crystal; symmetry; system; functional; shortest P-Ni interatomic distance [Å]; d(P–nearest ideal Ni site) [Å]; P jump distance [Å]
Ni; Fm-3m; P migration by the interstitial mechanism, ferromagnetic, at the highest saddle for diffusion in three dimensions, P next to 6 Ni; RPBE; 1.95; 1.27; 2.51